Calculated properties

With PET-MAD-S 1.6 (machine-learned potential), we obtain for a Ga-for-Al substitution (Ga_Al) (next to 11 Al and 1 Ni) in NiAl8 (space group I4/mmm) (1 in 24) a substitution energy of 0.22 eV.
Calculations on the (010) surface of Sr2Pb (space group Pnma) (10.9 Å film) with r2SCAN meta-GGA (remark: doubtful: it includes the strain energy of another functional's geometry) yield a surface energy of 0.62 J/m².
With optB88-vdW, we obtain for Cu substituting for Ag in AgGa2Se4 (space group P-42m) (1 in 4) (remark: doubtful: it includes the strain energy of another functional's geometry) a substitution energy of -0.30 eV.
Calculations on the (001) surface of YCuS2 (space group P212121) (6.2 Å film) with HISS yield a calculated band gap of 2.95 eV.